Computed values

Sn2PtNi5 [I4/mmm, No. 139] was studied in r2SCAN, where its field gradient Vzz (Pt) equals -21.4 ×10²¹ V/m², its field gradient's asymmetry (Pt) equals 0.00 and its field gradient's asymmetry (Sn) equals 0.05.
Within r2SCAN, Zn3AuCa2Ge4 [P-4m2, No. 115] is found to have a field gradient Vzz (Au) of -8.12 ×10²¹ V/m² and a field gradient's asymmetry (Au) of 0.00.